First-principles data

When a vacuum-separated Hf0.5Zr0.5O2 (001) slab containing 6 cation planes and constructed from the non-centrosymmetric orthorhombic structure (space group Pca2_1) (polar axis c, Hf and Zr in alternate planes, with 1 × (F⁻ added on the positive face and H⁺ added on the negative face) per 26 Å² cell) is calculated with PBEsol on r²SCAN+rVV10 geometries (remark: not checked against measurements), the surface formation energy (mean of both faces, relative to the crystal and free HF at 0 K) is 1.1 J m-2, the E_rel w.r.t. monoclinic P21/c bulk and HF(g) at 0 K is 366.2 meV per cation and the parent bulk phase energy with the monoclinic (P21/c) bulk set to zero is 55.8 meV per cation.
When an adlayer of CH on Mo(321) (1.11 nm² cell) is calculated with r²SCAN+rVV10//rev-vdW-DF2 (remark: the surface itself rearranges; at best metastable in rev-vdW-DF2), the adsorbate formation energy averaged over the layer, 11.7 nm⁻², with chemical potentials set by CH4(g) and H2(g) is 0.70 eV.
We ran r²SCAN+rVV10 on the reaction [CHO2]* + MoCl5 → Cl* + [CHO2]MoCl4 at a full inhibitor layer of HCOOH (bound by HCOOH + NH2* → CHO2* + NH3; 4.3 per nm²), less one molecule per cell, on amorphous Si3N4 with 4.3×10¹⁴ cm⁻² NH2 and 4.3×10¹⁴ cm⁻² NH (1.16 nm² cell) (remark: an unconfirmed saddle; one patch of a glass that a learned potential made; the slab has a lower form) and found that its r‡(Mo–O) for the reacting atoms is 3.39 Å, its r‡(Cl–Si) for the reacting atoms is 2.34 Å, its r‡(Mo–Cl) for the reacting atoms is 2.58 Å and its r‡(O–Si) for the reacting atoms is 2.16 Å.
When AlH2(CH2CHCH2) adsorbed on Al/Ni-terminated NiAl(110) is calculated with optB88-vdW//rev-vdW-DF2 (remark: the same calculation in rev-vdW-DF2 missed its lab check on binding energies), the harmonic ΔG_ads at 200 °C, 10 Pa is -0.72 eV, the harmonic ΔG_ads at 300 °C, 10 Pa is -0.44 eV and the harmonic ΔG_ads at 400 °C, 10 Pa is -0.17 eV.
When the gas-phase EI fragmentation pathway AsClBr + e⁻ → AsCl + Br⁺ + 2e⁻ is calculated with B2GP-PLYP-D3(BJ)//ωB97X-D3(BJ) (remark: not checked against measurements), the minimum energy thermochemically required for the reaction at 0 K is 14.26 eV.
We ran r2SCAN on Ta [Im-3m, cubic] (in tension along [210], other stresses relaxed) and found that its energy relative to the unstrained structure at 15% tensile strain is 152.5 meV per atom, its energy relative to the unstrained structure at 17.5% tensile strain is 195.7 meV per atom, its energy relative to the unstrained structure at 18.8% tensile strain is 217.3 meV per atom and its energy relative to the unstrained structure at 20% tensile strain is 237.5 meV per atom.
When interstitial P (P_i) diffusion in Rh [Fm-3m, cubic] is calculated with PBEsol + harmonic transition-state theory on rescaled r²SCAN geometries and vibrations (remark: not checked against measurements; the small cell strains the saddle, raising its energy; most of the impurity would be trapped at vacancies, so a measured diffusivity would be lower), the log₁₀ D (D in m²/s) at 100 °C is -36.1, the log₁₀ D (D in m²/s) at 400 °C is -22.7, the log₁₀ D (D in m²/s) at 800 °C is -16.5, the diffusion activation energy Q (from the slope of the Arrhenius plot at 400 °C) is 2.22 eV and the common logarithm of the diffusion frequency factor D₀ in m²/s at 400 °C is -6.1.
When the formation of SiH3* and HCl* from SiH4* and Cl* on the Si-terminated (011) facet of IrSi (unit cell with b < a < c) is calculated with rev-vdW-DF2, the Si–H distance in the transition state, breaking bond is 1.96 Å, the dTS(H-Cl), forming bond is 1.59 Å, the absolute value of the transition-state imaginary frequency, frozen slab is 844 1/cm, the q_ads(TS), net Bader charge is -0.30 e and the zero-point energy correction to the forward activation energy is -0.10 eV.
When the Zn + SH dissociation channel of the isolated Zn(SH) molecule is calculated with r²SCAN-D4//ωB97X-D3(BJ) (remark: not checked against measurements), the bond dissociation energy at 0 K is 1.41 eV.
When an F atom (in HF, which has no bond to the surface; bonded to H; donating an H bond to O) of reacted SF4 (split into F2OS (with O from the slab, with no bond to the surface), HF (with H from the slab, with no bond to the surface) and F (on Al)) on amorphous Al2O3 surface with OH at an areal density of 7.2 nm⁻² (coverage 0.90 per nm²) is calculated with HSE06 ΔSCF on r²SCAN+rVV10 geometries (remark: its lab check passed, but had no case like this; one small patch, and a learned potential made the glass; the surface is metastable, as it has a lower form; other products may be lower), the EB(F 1s) (adsorbate-free surface E_vac = 0, calibrated to one experimental line) is 690.67 eV.
We ran B2GP-PLYP-D3(BJ)//ωB97X-D3(BJ) on the SnH2F + F⁻ channel of DEA to gaseous SnH2F2 (remark: not checked against measurements) and found that its minimum energy thermochemically required for the reaction at 0 K is 1.67 eV.
We ran r²SCAN with half a core hole on the mean spectrum of 8 random O atoms in amorphous In-Ga-Zn oxide (In:Ga:Zn = 10:1:1) (defect-free, quenched sample 2, 1 eV broadening, energy scale calibrated to ZnO's measured peak) (remark: not checked against measurements; a learned potential made the glass) and found that its O K-edge absorption cross section at the 1st of 2 peaks is 1.00 Mb and its absolute height of the 2nd of 2 peaks in the oxygen K-edge absorption spectrum is 0.90 Mb.